Simulation summary

Within r²SCAN, a neutral Mg vacancy (site 4 of 4) in Mg7ZnO8 (space group P4/mmm) (32-atom cell) is found to have a net magnetic moment of the simulation cell (spin only) of 2 μ_B and a largest local spin magnetic moment μ_spin of 0.203 μ_B. Within r²SCAN, sulfur replacing fluorine (S_{F}) (site 2 of 3) in K₂CrOF₅ (space group Cmcm) (10% S doping) is found to have a net magnetic moment of the simulation cell (spin only) of 3 μ_B and a largest local spin magnetic moment μ_spin of 1.019 μ_B. A neutral missing oxygen atom (v_{O}) (next to 1 Si and 2 Ti) in ZrTi₂SiO₈ (space group Cmmm) (simulation box of 48 atoms) was studied in r²SCAN, where its net magnetic moment of the simulation cell (spin only) equals 0.000 μ_B. Within r2SCAN+D3(BJ)-ATM, oxygen replacing chlorine (O_{Cl}) (4-fold site) in KCdCl₃ (space group Imma) (1 out of 18) is found to have a net magnetic moment of the simulation cell (spin only) of 1 μ_B and a largest local spin magnetic moment μ_spin of 0.906 μ_B. Within r2SCAN+D3(BJ)-ATM, a neutral Al vacancy in AuAlS2 (space group P2/c) (32-atom cell) (remark: doubtful: the moment doesn't fit the electron count, so bands are partly filled on this k-mesh) is found to have a net magnetic moment of the simulation cell (spin only) of 1.743 μ_B and a largest local spin magnetic moment μ_spin of 0.305 μ_B. Indium replacing cadmium (In_{Cd}) in CdCr₂SnO₆ (space group R3) (1 out of 4) was studied in r²SCAN, where its net magnetic moment of the simulation cell (spin only) equals 24.93 μ_B and its largest local spin magnetic moment μ_spin equals 3.021 μ_B. Within AM05+U, a neutral Fe-on-Bi antisite in Bi2FeAlO6 (space group R-3) (40-atom cell) (remark: not the ground state) is found to have a net magnetic moment of the simulation cell (spin only) of 25 μ_B and a largest local spin magnetic moment μ_spin of 4.342 μ_B. A neutral Ca-on-Rb antisite in Rb2CaNiF6 (space group Fm-3m) (30-atom cell) was studied in r²SCAN, where its net magnetic moment of the simulation cell (spin only) equals 5 μ_B and its largest local spin magnetic moment μ_spin equals 1.710 μ_B.